DFT results

Within DD-r²SCAN, oxygen on the arsenic site in zincblende gallium(III) arsenide (space group F-43m, No. 216) (overall spin moment 1 μB when the defect charge is 0, 0 μB when it is -1) (remark: one charge is never the lowest (negative U); one vibration describes it poorly; the carrier changes its orbital on the way; from an extrapolated curve; such barriers missed their lab check, and real ones can be far lower) is found to have a Marcus capture barrier (electron capture at charge 0) of 0.03 eV, a classical capture barrier from the configuration-coordinate curves (hole capture at charge -1) of 0.00 eV and a Marcus capture barrier (hole capture at charge -1) of 0.01 eV. Within DFT-HSE06, palladium on the tin site in cassiterite (stannic oxide) (charge -1, spin 1/2, about C2h symmetry, nucleus: Sn with 6 O at 2.05 to 2.09 Å, 3.68 Å from the atom with the most spin, mean of 2 alike) is found to have a net spin on the atom (in its Voronoi cell) of 0.001 electrons.